| Formula | Symmetry | Case | Theory | Remark | E_form [eV per atom] | measured |
|---|---|---|---|---|---|---|
| SnPb3Se2Te2 | C2/m, #12 | - | r²SCAN | - | -0.51 | - |
| AlB3N2As2 | Pmm2, #25 | - | LDA | doubtful: it includes the strain energy of another functional's geometry | -0.07 | - |
| ilmenite-type lithium metaniobate | - | - | rSCAN | doubtful: it includes the strain energy of another functional's geometry | -2.83 | LiNbO3 (R3c): formation enthalpy -1338 kJ/mol |
| zirconium titanium molybdenum silicide ZrTiMoSi6 | P2, #3 | - | rev-vdW-DF2 | doubtful: it includes the strain energy of another functional's geometry | -0.50 | - |
| intermetallic AuGaAl | F-43m, #216 | - | WC | - | -0.31 | - |
| Re2S3Se | P3m1 | - | MS2 | doubtful: it includes the strain energy of another functional's geometry | -0.18 | - |
| Ag2PbGeO4 | Ama2, #40 | - | r²SCAN | - | -1.06 | - |
| SrPbNbTiO6 | I-4 | - | PBEsol | doubtful: it includes the strain energy of another functional's geometry | -2.88 | - |
| marcasite-type OsAs2 | - | - | PBE | - | -0.22 | - |
| CuAu-ordered Ga2SbAs | P-4m2, #115 | - | PET-OMat-S (machine-learned potential) | - | -0.21 | - |
| MgZnGe2O6 | Pmc21, #26 | - | r²SCAN | doubtful: it includes the strain energy of another functional's geometry | -2.00 | - |
| TaNbP2 | Cm | - | PET-OMAD-S (machine-learned potential) | - | -1.07 | - |
| lithium vanadium niobium oxide Li2VNbO6 | Amm2, #38 | - | PBE | - | -2.39 | - |
| hafnium zirconium titanium oxide HfZr2TiO8 | C222, #21 | C222 atomic arrangement with 50% mixed pairs | PBEsol | - | -3.44 | - |
| MnCoNi6 | Pmm2 | - | PBEsol | - | -0.02 | - |
| LaCuAl3 | I4mm | - | RPBE | doubtful: it includes the strain energy of another functional's geometry | -0.49 | - |
| Al2PAs | Cm | - | PW91 | - | -0.60 | - |
| In3PAsSb | P3m1, #156 | - | LDA | - | -0.14 | - |
| TaSiC2 | P63mc, #186 | - | rSCAN | doubtful: it includes the strain energy of another functional's geometry | 0.00 | - |
| titanium hafnium niobium oxide TiHf2NbO8 | Cmm2, #35 | - | LDA | - | -3.58 | - |
| intermetallic TaNb2MoCo8 | P3m1, #156 | - | PBEsol | doubtful | -0.16 | - |
| intermetallic AgCuSn2 | Pnnm, #58 | - | PBE | doubtful: it includes the strain energy of another functional's geometry | 0.04 | - |
| Pb2SSe | R-3m, #166 | - | RPBE | doubtful: it includes the strain energy of another functional's geometry | -0.45 | - |
| rubidium molybdenum indium fluoride RbMoIn2F6 | Fm-3m, #225 | - | PBE | - | -2.07 | - |